First-principles data

individual zirconium atom on otherwise adsorbate-free W2N(001) with a tetragonal β-Mo2N-type lattice by rev-vdW-DF2 (remark: the surface is metastable, as it has a lower form) → d_min(adatom–N) at the lowest-energy adsorption site 2.06 angstrom, adsorption height at the most stable site, measured from the clean surface's topmost atom 1.67 angstrom, Bader charge at the lowest-energy site 0.91 e, absolute Hirshfeld spin moment of the adatom at its most stable site 0.00 μ_B
individual Rh adatom on Rh(111) with a 25% monolayer coverage of N by DFT (PBEsol) (remark: the added element's arrangement is assumed) → shortest adatom–N bond length at the saddle point of the hop with the lowest activation energy 1.86 angstrom, adatom height at the transition state of the easiest hop, relative to the clean surface's outermost atom 1.02 angstrom, Bader charge at the transition state of the lowest-barrier hop 0.53 e, absolute Hirshfeld spin moment of the adatom at the saddle point of the easiest hop 0.00 μ_B
single Ti adatom on monolayer h-BN under 3% of biaxial tension by r2SCAN+rVV10 → d_min(adatom–N) at the lowest-energy adsorption site 2.48 angstrom, adsorption height at the most stable site, measured from the clean surface's topmost atom 1.99 angstrom, Bader charge at the lowest-energy site 0.43 e, absolute Hirshfeld spin moment of the adatom at its most stable site 3.17 μ_B
a single Ga adatom on bare β-Mo2N(001) by rev-vdW-DF2 → shortest adatom–N bond length at the saddle point of the hop with the lowest activation energy 2.33 angstrom, adatom height at the transition state of the easiest hop, relative to the clean surface's outermost atom 1.85 angstrom, Bader charge at the transition state of the lowest-barrier hop 0.12 e, absolute Hirshfeld spin moment of the adatom at the saddle point of the easiest hop 0.00 μ_B
single Na atom adsorbed on clean GaN(10-10) by r2SCAN+rVV10 → d_min(adatom–N) at the lowest-energy adsorption site 2.35 angstrom, adsorption height at the most stable site, measured from the clean surface's topmost atom 1.81 angstrom, Bader charge at the lowest-energy site 0.86 e, absolute Hirshfeld spin moment of the adatom at its most stable site 0.13 μ_B
a single Pb adatom on TiN(111), with a full layer of NH in the places of the next N by r2SCAN+rVV10 (remark: an idealized termination) → shortest adatom–N bond length at the saddle point of the hop with the lowest activation energy 2.26 angstrom, adatom height at the transition state of the easiest hop, relative to the clean surface's outermost atom 0.81 angstrom, Bader charge at the transition state of the lowest-barrier hop 0.79 e, absolute Hirshfeld spin moment of the adatom at the saddle point of the easiest hop 0.35 μ_B